DFT results

## interstitial B at the (211) twin boundary in C11b WSi2, area per solute atom of 0.85 nm²
r2SCAN meta-GGA results
remark: not checked against measurements
segregation energy from an interstitial site in bulk WSi2 (negative if bound) (most stable site): -1.71 eV